DFT results

crystal	space group	method	a-axis lattice constant [Å]	cell parameter along the c axis [Å]
SrCu<sub>3</sub>Ge<sub>2</sub>	P6<sub>3</sub>/mmc, no. 194	r2SCAN meta-GGA	4.114	14.51